DFT results

antifluorite Mg2Sn (Fm-3m), (111) surface, 15.6 Å film by DFT-PBEsol → surface energy 0.51 J/m²
rutile SnO2 (P42/mnm), (100) surface, 11.9 Å film by PW91 → electron affinity (EA) 6.61 eV; vs measured: SnO2 (rutile, P42/mnm): electron affinity 4.5 eV (approximate, from conduction band minimum versus vacuum)
YScN2 (P4/mmm), (110) surface, 11.8 Å film by BLYP → computed energy gap 0.19 eV
perovskite-type RbNbO3 (Amm2), neutral Rb vacancy, 30-atom cell, from the pure elements by WC (remark: doubtful: it includes the strain energy of another functional's geometry) → defect formation enthalpy ΔHf 4.87 eV
orthorhombic WMoSi4 (Imma), (110) face, thickness t = 5.9 Å by SevenNet-0 (machine-learned potential) → surface energy 1.73 J/m²
orthorhombic LiAgF2 (Pmn2_1), (110) face, thickness t = 8.5 Å by HSEsol → computed energy gap 3.20 eV
oP10-FeB4, (010) face, thickness t = 13.2 Å by r²SCAN+rVV10 → workfunction 5.82 eV
trigonal In3GaSe3S (P3m1), Sb-for-Se substitution (Sb_Se) (site 2 of 3), on 1 of 12 sublattice sites by PBE+D3(BJ) → cell length a 3.964 Å, unit-cell parameter c 16.05 Å, mean distance between the dopant and its 3 nearest neighbours 2.611 Å, ΔV/V (per-atom volumes) 0.797 %